1. Sr$_2$SnO$_4$ in the Ruddlesden-Popper structure, fully optimized at 0 GPa: LDA (remark: not checked against measurements) energy relative to 1 perovskite SrSnO3 + 1 rock-salt SrO -92.9 meV per formula unit
2. dissociation of CH$_3$* into CH$_2$* and H* on Si-terminated hexagonal MoSi$_2$(10$\bar{1}$1): harmonic transition-state theory on r²SCAN+rVV10//rev-vdW-DF2 (remark: the same calculation in rev-vdW-DF2 missed its lab check on barriers) log10(k$_f$/s⁻¹) at 200 °C 3.7, log10(k$_f$/s⁻¹) at 300 °C 5.2, log10(k$_f$/s⁻¹) at 400 °C 6.3, base-10 logarithm of the per-site reverse rate constant in s⁻¹ at 300 °C and unit coverages 4.3
3. non-crystalline InGaZnO$_4$ formed by cooling at 3 kelvin per picosecond, O atom (of a hydroxyl; neighbours Zn at 1.97 Å (which has 4 O), Zn at 2.05 Å (4 O), In at 2.23 Å (6 O); H at 0.988 Å; 0.99 Å from the defect) at interstitial H (charge +1; as a hydroxyl; nearest metals In at 2.3 Å, Zn at 2.4 Å, Zn at 2.4 Å, Ga at 2.7 Å and In at 2.8 Å), broadened by 1 eV, energy scale aligned to the experimental peak of ZnO: r²SCAN with a full core hole (remark: such values missed their lab check; a learned potential made the glass; includes a lasting rearrangement of the glass) X-ray absorption onset E$_{onset}$ at the O K edge (0.25 Mb criterion) 533.70 eV, intensity-weighted mean energy of the O K-edge absorption (528–548 eV) 539.51 eV, energy position of peak 1 of 2 in the O K-edge X-ray absorption near-edge structure 537.5 eV, energy of the 2nd of 2 peaks in the O K-edge XANES 539.2 eV
4. molybdenum (space group Im$\bar{3}$m), Al_Mo at the 1/2⟨111⟩ screw dislocation, 1/2⟨111⟩ dislocation, line along ⟨111⟩, one defect every 8.1 Å along the dislocation: GGA-PBEsol shortest interatomic distance to Al in the bulk crystal 2.74 Å, q_Löwdin(Al), bulk -0.62 e